According to the study of a defect (r2SCAN, against HSE06's band edges), the S self-interstitial (S_i) in Sc2Se2S (No. 12) has a formation energy of the defect with the Fermi level at mid-gap, under growth conditions that favour it of 1.78 eV and a ΔEf of the interstitial (EF at mid-gap, μ of the pure element) of 1.41 eV.
At the DFT-r2SCAN level, VFe2Be (No. 225) shows a formation energy from the elements of -0.04 eV/atom.
According to DFT-PBEsol, Nb18CrGa11 (No. 5) has a ρ_calc of 8.41 g/cm3, a formation energy with respect to competing phases of 56 meV/atom and an electronic density of states at the Fermi level N(EF) of 0.53 per eV per atom.
At the DFT-r2SCAN level, Mn2Ni5Si (No. 123) shows a formation energy from the elements of -0.32 eV/atom.
According to DFT-HSE06, AgBiO2 (P21/m) has a calculated smallest valence-to-conduction band separation at the same k-point of 2.95 eV.
At the r2SCAN+rVV10 level, Ho(TeO3)Cl (No. 62) shows an incompressibility of 51 GPa.
According to DFT-r2SCAN, HoOs2 (No. 194) has a cell volume per atom of 17.6 Å3/atom.
According to DFT-r2SCAN, Co3Be5(112) surface (No. 65) (no spin) has a work function of 4.79 eV.
At the DFT-r2SCAN level, Bi12SnO20 (I23) shows a shear modulus G of 34 GPa and a tensile modulus of 85 GPa.
At the DFT-r2SCAN level, GdNiGa2(131) surface (No. 65) shows a work function of 3.94 eV.
At the DFT-r2SCAN level, Y2Rh9B6 (No. 191) shows a formation energy from the elements of -0.70 eV/atom.
According to DFT-r2SCAN, MoBe (No. 63) has a shear modulus G of 167 GPa and a tensile modulus of 401 GPa.
At the DFT-r2SCAN level, ScFePd6 (P4/mmm) shows a formation energy from the elements of -0.50 eV/atom.
According to RPA, on RPBE's structures, the (001) surface of HfCuGe (Pnma) (sites: 1) has an E_ads(O) from the RPA of -2.59 eV.
At the r2SCAN+rVV10 level, CaGaO2Cl (No. 12) (remark: or more) shows a highest hole effective mass in any crystal direction of 50 mₑ.
At the DFT-r2SCAN level, the (010) surface of Ti4N3 (Cmmm) shows a γ_surf of 1.86 J/m^2.